DFT results

GdAuSn (P63mc), (10-10) surface, 4.0 Å film
functional: HSE06
remark: doubtful: it includes the strain energy of another functional's geometry
surface energy σ: 1.2 J m-2